Calculated properties

α-cristobalite SiO2(101) with 4.9 single silanols per nm², reaction O-H* + SiMe3Cl → O-SiMe3* + HCl (first ligand exchange), 1.63 nm² cell
functional: rev-vdW-DF2//r2SCAN+rVV10
remark: r2SCAN+rVV10 missed its lab check on barriers
ΔE‡ (from the adsorbed state): 1.00 eV
E<sub>TS</sub> − E(separated reactants): 0.48 eV
reverse barrier from the adsorbed products: 0.96 eV
max(E<sub>j</sub> − E<sub>i</sub>) over all states i and later states j of the reaction path, including the desorbed state: 1.00 eV

H-terminated Si(110) (except at the reaction site), reaction Si2Cl6(g) → Si2Cl5* + Cl* (dissociative adsorption) at two bonded surface atoms (bare Si and bare Si), computational cell spanning 1.25 nm^2
functional: rev-vdW-DF2//r2SCAN+rVV10
remark: r2SCAN+rVV10 missed its lab check on barriers
intrinsic activation energy (adsorbed state to transition state): 0.25 eV
barrier height measured from the separated reactants: -0.21 eV
backward energy barrier: 1.95 eV
overall E<sub>a</sub> (max. rise from any state to a later state): 0.25 eV